DFT results

crystal, symmetry, method, remark, magnetic moment [μB per atom], experimental value
MgIrO₄, P2₁/c, PBEsol, -, 0.00, -
SrV2O6, C2/m, r2SCAN, -, 0.00, -
W₁₅Mo₁₆Mn, F4̄3m, r2SCAN, the magnetic order is undecided, 0.09, -
Hf₂Ti₃Ge₄, P2₁/c, r2SCAN, -, 0.00, -
NiIrSi, Pnma, r2SCAN, -, 0.00, -
PuNiIn5, P4/mmm, r2SCAN, -, 0.00, -
Sc4O, P2/m, r2SCAN, -, 0.00, -
Ba₂Al₇Si, P4mm, r2SCAN, -, 0.00, -
NiAu₃, P4/mmm, r2SCAN, -, 0.00, -
TbCuAsO, P4/nmm, HSE06, 4f moments left out, 0.04, -
Mn₂TiO₄, P4₃22, r2SCAN+U, -, 0.00, "Mn2TiO4 (spinel, Fd-3m): saturation moment per atom 0.0643 μB"
tetrarooseveltite (BiAsO₄), -, r2SCAN, -, 0.00, -
Bi₄As₂Te₃, P3̄m1, rev-vdW-DF2, -, 0.00, -
Na₃LaO₃, Pm3̄m, r2SCAN+rVV10, -, 0.00, -
TaGa, P2₁3, r2SCAN, -, 0.00, -
MgCr₂F₁₂, P1̄, r2SCAN+rVV10, the magnetic order is undecided, 0.13, -